PBEsol gives the neutral hafnium vacancy (next to 6 Hf, 3 Nb and 3 Ti) in Hf2Ti3Nb3C4 [P3m1] (periodic cell with 48 atoms) a near-Fermi-level density of states (DOS, window half-width ≈ 0.4 eV) of 0.637 states/eV per atom.
r2SCAN gives a neutral Mg-on-Pt antisite (site 3 of 5) in Mg3ScPt12 [P4/mmm] (32-atom cell) a near-Fermi-level density of states (DOS, window half-width ≈ 0.4 eV) of 0.671 states/eV per atom.
r2SCAN gives CaAg2GeSi [I4mm] a near-Fermi-level density of states (DOS, window half-width ≈ 0.4 eV) of 0.297 states/eV per atom.
PBEsol gives TiCuNiAl [F-43m] a near-Fermi-level density of states (DOS, window half-width ≈ 0.4 eV) of 0.520 states/eV per atom.
AM05 gives V4MoRh5 [P4/mmm] a near-Fermi-level density of states (DOS, window half-width ≈ 0.4 eV) of 1.028 states/eV per atom.
r²SCAN+rVV10 predicts that Fr2WOCl5 [I4mm] has a near-Fermi-level density of states (DOS, window half-width ≈ 0.4 eV) of 0.290 states/eV per atom.
r²SCAN+rVV10 predicts that manganese at the titanium position in TiTa6W [Pm-3] (site fraction 1/4) has a near-Fermi-level density of states (DOS, window half-width ≈ 0.4 eV) of 0.887 states/eV per atom, an electron spin polarization in an energy window around E_F of 3.90 %, a net spin magnetisation per cell of 3.585 μB and a largest on-site spin moment of 3.453 μB.
TM predicts that bismuth at the tin position in HfNi6Sn [P4/mmm] (site fraction 1/4) (remark: doubtful: the average over energy may be far from the value at the Fermi level itself, and can even change the other way) has a near-Fermi-level density of states (DOS, window half-width ≈ 0.4 eV) of 0.499 states/eV per atom.
r2SCAN gives lead at the aluminum position in Fe3Al [Fm-3m] (25% Pb substitution) a near-Fermi-level density of states (DOS, window half-width ≈ 0.4 eV) of 0.721 states/eV per atom, an electron spin polarization in an energy window around E_F of -53.06 %, a net spin magnetisation per cell of 30.42 μB and a largest on-site spin moment of 2.754 μB.
HSE03 predicts that a neutral S vacancy (site 2 of 3) in MoVS3Se [Pmm2] (24-atom cell) has a near-Fermi-level density of states (DOS, window half-width ≈ 0.4 eV) of 0.301 states/eV per atom.
rev-vdW-DF2 predicts that Zr3Nb2Ge3 [P63/mcm] has a near-Fermi-level density of states (DOS, window half-width ≈ 0.4 eV) of 0.598 states/eV per atom.
PBEsol gives CaPt4Au8 [C2/m] a near-Fermi-level density of states (DOS, window half-width ≈ 0.4 eV) of 0.471 states/eV per atom.
HSE06 gives Zr2Fe3Si [P63/mmc] a near-Fermi-level density of states (DOS, window half-width ≈ 0.4 eV) of 0.480 states/eV per atom, an electron spin polarization in an energy window around E_F of -21.82 % and a largest on-site spin moment of 2.925 μB.
r2SCAN gives LaRh2P2 [I4/mmm] a near-Fermi-level density of states (DOS, window half-width ≈ 0.4 eV) of 0.382 states/eV per atom.
LDA predicts that the neutral tantalum vacancy in TiTaNbIr [F-43m] (periodic cell with 32 atoms) has a near-Fermi-level density of states (DOS, window half-width ≈ 0.4 eV) of 0.852 states/eV per atom.
PBEsol predicts that silver at the tantalum position in Ta2AlC MAX phase (site fraction 1/16) has a near-Fermi-level density of states (DOS, window half-width ≈ 0.4 eV) of 0.330 states/eV per atom.
PBEsol predicts that PdCo7Si2Ge2 [Pm] has a near-Fermi-level density of states (DOS, window half-width ≈ 0.4 eV) of 0.956 states/eV per atom, an electron spin polarization in an energy window around E_F of -16.61 % and a largest on-site spin moment of 0.580 μB.
r2SCAN predicts that a neutral zirconium-on-chromium antisite defect in ZrTi3CrC5 [R3m] (periodic cell with 40 atoms) has a near-Fermi-level density of states (DOS, window half-width ≈ 0.4 eV) of 0.228 states/eV per atom, an electron spin polarization in an energy window around E_F of 35.24 %, a net spin magnetisation per cell of 4.672 μB and a largest on-site spin moment of 1.827 μB.
PBEsol gives a neutral tantalum-on-titanium antisite defect in Ba2TiTaO6 [Fm-3m] (periodic cell with 40 atoms) (remark: doubtful) a near-Fermi-level density of states (DOS, window half-width ≈ 0.4 eV) of 0.218 states/eV per atom.
r²SCAN+SOC predicts that gold at the silver position (site 3 of 3) in AgAl [P3m1] (16.7% Au substitution) has a near-Fermi-level density of states (DOS, window half-width ≈ 0.4 eV) of 0.313 states/eV per atom.
HISS gives vanadium at the titanium position (6-fold site) in Ti3NiGe2Si2 [Pm] (site fraction 1/12) a near-Fermi-level density of states (DOS, window half-width ≈ 0.4 eV) of 0.363 states/eV per atom.
BEEF-vdW predicts that platinum at the nickel position in TaNbNi [Fmmm] (site fraction 1/12) has a near-Fermi-level density of states (DOS, window half-width ≈ 0.4 eV) of 1.015 states/eV per atom.
HSE03 gives Ca2Pd2Cu [C2/m] a near-Fermi-level density of states (DOS, window half-width ≈ 0.4 eV) of 0.296 states/eV per atom.
r2SCAN gives a neutral hydrogen interstitial defect in LaRuRhAs2 [I-4m2] (periodic cell with 25 atoms) a near-Fermi-level density of states (DOS, window half-width ≈ 0.4 eV) of 0.502 states/eV per atom.